{"compound": "Ac3Zn2Si4", "space_group": "C2/m", "system": "(112) surface", "method": "r²SCAN+rVV10", "workfunction [eV]": 3.44}
{"compound": "zinc-blende magnesium telluride", "measured": "MgTe (phase not stated): cohesive energy = 2.86 eV per atom (heats of formation); MgTe (wurtzite, P63mc): density = 3.85 g/cm³", "method": "r²SCAN", "D_calc [g/cm3]": 3.73, "decomposition energy ΔEd (compound minus competing phases) [meV/atom]": -525, "cohesive energy of the solid [eV atom⁻¹]": 3.05}